First-principles data

| crystal | case | functional | remark | thermochemical threshold energy at 0 K [eV] |
|---|---|---|---|---|
| gas-phase dissociative ionization e⁻ + SiF3(NMe2) → SiF3 + NMe2⁺ (rearranged) + 2 e⁻ | - | ωB97M-V//ωB97X-D3(BJ) | not checked against measurements | 10.33 |
| the gas-phase dissociative electron attachment e⁻ + Pt(NH2)(acac) → Pt(NH2) + acac⁻ | acac: acetylacetonato | r2SCAN-D4//ωB97X-D3(BJ) | not checked against measurements | 0.98 |
| gas-phase dissociative electron attachment e⁻ + TaCl3(OiPr)2 → TaCl3(OiPr) + OiPr⁻ | - | B2GP-PLYP-D3(BJ)//ωB97X-D3(BJ) | not checked against measurements | 2.79 |
| gas-phase ion-pair formation e⁻ + AsMe2(SiMe3) → AsMe2⁻ + SiMe3⁺ + e⁻ | - | r2SCAN-D4//ωB97X-D3(BJ) | not checked against measurements | 8.37 |
| the gas-phase dissociative electron attachment e⁻ + WO2H(OiPr) → WO2(OiPr) + H⁻ | - | CCSD(T)//ωB97X-D3(BJ) | not checked against measurements; some of this molecule's thresholds have a large triples correction | 2.74 |
| gas-phase dissociative electron attachment e⁻ + TeMe(NiPr2) → TeMe + NiPr2⁻ | - | PBE0-D3(BJ)//ωB97X-D3(BJ) | not checked against measurements | 1.00 |
| the gas-phase dissociative ionization e⁻ + Si(OMe)3(acac) → Si(OMe)2(acac)⁺ + OCH3 + 2 e⁻ | acac: acetylacetonato | B2GP-PLYP-D3(BJ)//ωB97X-D3(BJ) | not checked against measurements | 8.49 |
| gas-phase ion-pair formation e⁻ + SbMe2(tBu) → SbMe(tBu)⁺ + CH3⁻ + e⁻ | - | B2GP-PLYP-D3(BJ)//ωB97X-D3(BJ) | not checked against measurements | 9.69 |
| gas-phase dissociative electron attachment e⁻ + RhCp(CO)(thf) → Rh(CO)(thf) + Cp⁻ | thf: tetrahydrofuran | B2GP-PLYP-D3(BJ)//ωB97X-D3(BJ) | not checked against measurements | 1.24 |
| gas-phase dissociative electron attachment e⁻ + BBr3(PMe3) → BBr2(PMe3)⁻ + Br | - | CCSD(T)//ωB97X-D3(BJ) | not checked against measurements | 3.37 |
| the gas-phase dissociative ionization e⁻ + GaBr3(OMe2) → GaBr2(OMe2) + Br⁺ + 2 e⁻ | - | CCSD(T)//ωB97X-D3(BJ) | not checked against measurements | 15.49 |
| the gas-phase dissociative electron attachment e⁻ + GaMe3(py) → GaMe3⁻ + pyridine | py: pyridine | r2SCAN-D4//ωB97X-D3(BJ) | not checked against measurements | 0.86 |
| gas-phase ionizing electron–Nb(CF3)Cl4 collision yielding Cl + Nb(CF3)Cl3⁺ + 2e with the ion in a rearranged structure | - | B2GP-PLYP-D3(BJ)//ωB97X-D3(BJ) | not checked against measurements | 11.22 |
| gas-phase dissociative electron attachment e⁻ + MgCp(CF3) → MgCp + CF3⁻ | - | r2SCAN-D4//ωB97X-D3(BJ) | not checked against measurements | 1.18 |
| MgBr2-loss channel giving MgBr2⁻ in gas-phase DEA to (MgBr2)2 | - | CCSD(T)//ωB97X-D3(BJ) | not checked against measurements | 0.49 |
| gas-phase dissociative ionization e⁻ + Zr(OMe)4(NCMe) → Zr(OMe)3(NCMe)⁺ + OCH3 + 2 e⁻ | NCMe: acetonitrile | ωB97M-V//ωB97X-D3(BJ) | not checked against measurements | 8.74 |
| the gas-phase dissociative electron attachment e⁻ + PtMe2(PMe3) → PtMe(PMe3) + CH3⁻ | - | B2GP-PLYP-D3(BJ)//ωB97X-D3(BJ) | not checked against measurements | 2.62 |
| gas-phase dissociative electron attachment e⁻ + YEt2(NH2) → YEt(NH2) + C2H5⁻ | - | r2SCAN-D4//ωB97X-D3(BJ) | not checked against measurements | 2.98 |
| gas-phase dissociative electron attachment e⁻ + Sb(SMe)3 → Sb(SMe)2 + SMe⁻ | - | ωB97M-V//ωB97X-D3(BJ) | not checked against measurements | 0.62 |
| the gas-phase dissociative ionization e⁻ + TeCl(OSiMe3) → Te(OSiMe3)⁺ + Cl + 2 e⁻ | - | CCSD(T)//ωB97X-D3(BJ) | not checked against measurements | 10.59 |
| gas-phase ion-pair formation e⁻ + SbCl2(NMe2) → SbCl2⁻ + NMe2⁺ (rearranged) + e⁻ | - | ωB97M-V//ωB97X-D3(BJ) | not checked against measurements; a ground state's spin is unsure | 6.24 |
| gas-phase ion-pair formation e⁻ + As(OH)(OiPr)2 → As(OH)(OiPr)⁻ + OiPr⁺ (rearranged) + e⁻ | - | B2GP-PLYP-D3(BJ)//ωB97X-D3(BJ) | not checked against measurements | 8.25 |
| gas-phase dissociative electron attachment e⁻ + Cu(hfac)2 → Cu(hfac)⁻ + hfac | hfac: hexafluoroacetylacetonato | B2GP-PLYP-D3(BJ)//ωB97X-D3(BJ) | not checked against measurements | 1.38 |
| gas-phase dissociative electron ionization SnF(hmds) + e⁻ → SnF⁺ + hmds + 2 e⁻ | hmds: bis(trimethylsilyl)amido | ωB97M-V//ωB97X-D3(BJ) | not checked against measurements | 10.80 |
| the gas-phase dissociative ionization e⁻ + AsH2(SMe) → AsH2 + SMe⁺ (rearranged) + 2 e⁻ | - | ωB97M-V//ωB97X-D3(BJ) | not checked against measurements | 10.28 |
| electron-impact ion-pair formation from gas-phase Cr(C6H6)(CO)2 producing Cr(C6H6)(CO)⁻ and CO⁺ | - | ωB97M-V//ωB97X-D3(BJ) | not checked against measurements; a ground state's spin is unsure; spin-contaminated | 15.34 |
| gas-phase ion-pair formation e⁻ + Co(EtCp)(OH) → Co(EtCp)⁺ + OH⁻ + e⁻ | - | B2GP-PLYP-D3(BJ)//ωB97X-D3(BJ) | not checked against measurements | 9.05 |
| the gas-phase dissociative electron attachment e⁻ + Si(tBu)Cl3 → Si(tBu)Cl2 + Cl⁻ | - | CCSD(T)//ωB97X-D3(BJ) | not checked against measurements | 1.28 |
| the gas-phase ion-pair formation e⁻ + VCp(OH) → VCp⁺ + OH⁻ + e⁻ | - | PBE0-D3(BJ)//ωB97X-D3(BJ) | not checked against measurements | 9.35 |
| gas-phase dissociative ionization e⁻ + AsMe2(NEtMe) → AsMe(NEtMe) + CH3⁺ + 2 e⁻ | - | B2GP-PLYP-D3(BJ)//ωB97X-D3(BJ) | not checked against measurements | 12.30 |
| gas-phase dissociative ionization e⁻ + SeH(NHtBu) → SeH⁺ + NHtBu + 2 e⁻ | - | ωB97M-V//ωB97X-D3(BJ) | not checked against measurements | 11.98 |
| gas-phase dissociative electron attachment e⁻ + As(OH)(OiPr)2 → As(OiPr)2⁻ + OH | - | PBE0-D3(BJ)//ωB97X-D3(BJ) | not checked against measurements | 2.83 |